When Fe3 Ru1 Si4 Sr2 in No. 129 is calculated with r2SCAN, the density ρ is 5.12 g/cc, the ΔE vs. competing phases is 93 meV atom⁻¹, the crystal binding energy relative to isolated atoms is 4.62 eV per atom and the DOS(E$_F$) is 0.46 per eV per atom.

When Cd1 Cr1 N4 Zn2 in No. 82 is calculated with HSE06, the computed minimum direct energy gap is 2.22 eV.

When C1 Co3 Pd3 in No. 157 is calculated with r2SCAN, the formation enthalpy is 0.28 eV per atom.

We ran r2SCAN on BaMnTaN3 in P21/c and found that its formation enthalpy is -1.12 eV per atom.

When Er1 Fe3 N4 in No. 62 is calculated with r2SCAN, the formation enthalpy is -0.55 eV per atom.

When B1 Be3 Li1 O5 in No. 4 is calculated with r2SCAN, the modulus of rigidity is 144 GPa and the Young's modulus (Y) is 350 GPa.

When Ni1 O6 Si1 W1 in No. 3 is calculated with r2SCAN+U, the largest atomic magnetic moment is 1.71 μB, the magnetization is 0.00 T and the energy advantage of parallel spin alignment over the best alternative arrangement is -3 meV per magnetic atom.

We ran r2SCAN+rVV10 on S in No. 148 and found that its formation enthalpy is 0.04 eV per atom. In the lab, S (monoclinic, P21/c) shows a formation enthalpy of 0.3 kJ/mol (298 K).

We ran r2SCAN on Ga5 Ni6 Sc2 in No. 200 and found that its magnetic moment is 0.00 μB/atom.

We ran HSEsol on Ni1 O3 Zn2 in No. 164 and found that its V/N is 9.2 Å³ per atom.

When Cr1 S3 Y1 in No. 62 is calculated with r2SCAN+rVV10, the largest atomic magnetic moment is 2.68 μB, the magnetization is 0.00 T and the energy advantage of parallel spin alignment over the best alternative arrangement is -1 meV per magnetic atom.

When Nb1 Ni2 Si1 in No. 194 is calculated with r2SCAN, the formation enthalpy is -0.54 eV per atom.

We ran r2SCAN+rVV10 on Au2 O1 Se4 Zr1 in No. 1 and found that its density ρ is 7.38 g/cc, its ΔE vs. competing phases is 60 meV atom⁻¹ and its crystal binding energy relative to isolated atoms is 4.42 eV per atom.

When Na3Zr2ClO6 in Cm is calculated with r2SCAN, the V/N is 14.6 Å³ per atom.

We ran r2SCAN on Ni1 Pd2 Zn1 in No. 123 (remark: the magnetic order is undecided) and found that its largest atomic magnetic moment is 0.91 μB, its magnetization is 0.21 T, its absolute DOS spin polarization at E$_F$ is 59 % and its energy advantage of parallel spin alignment over the best alternative arrangement is 2 meV per magnetic atom.

When In1 Mn2 Mo1 in No. 225 is calculated with PBEsol, the formation enthalpy is 0.29 eV per atom.

We ran r2SCAN+U on Cr2 Mo5 O12 Y1 in No. 146 and found that its V/N is 11.8 Å³ per atom.

We ran r2SCAN+rVV10 on Co2 Se5 Y2 in No. 12 and found that its density ρ is 5.02 g/cc, its ΔE vs. competing phases is 82 meV atom⁻¹ and its crystal binding energy relative to isolated atoms is 4.85 eV per atom.

When Ni1 O6 Sb1 Sc2 in No. 148 is calculated with r2SCAN+U+rVV10, the V/N is 12.4 Å³ per atom.

When CoGeNS2 in P-3m1 is calculated with r2SCAN+rVV10, the density ρ is 5.00 g/cc, the ΔE vs. competing phases is 152 meV atom⁻¹ and the crystal binding energy relative to isolated atoms is 4.26 eV per atom.

We ran r2SCAN on Mn1 Mo1 Sb2 in No. 11 and found that its formation enthalpy is -0.03 eV per atom.

We ran r2SCAN on Ga1 Mn5 N2 in No. 63 and found that its formation enthalpy is -0.43 eV per atom.

We ran a learned potential, on a structure that the potential relaxed and DFT didn't on B2 Mg1 N2 in No. 166 and found that its equilibrium volume V$_0$ from ML force field relaxation only (no DFT relaxation) is 7.17 Å³ per atom, its ΔE$_f$ with both energy and relaxation from an ML potential instead of DFT is -0.701 eV per atom and its MLP-predicted formation energy with respect to competing phases for a structure relaxed by the MLP only, without DFT is 364 meV atom⁻¹.

We ran r2SCAN+rVV10 on Cu3 Ga1 Te4 in No. 121 and found that its modulus of rigidity is 14 GPa and its Young's modulus (Y) is 38 GPa.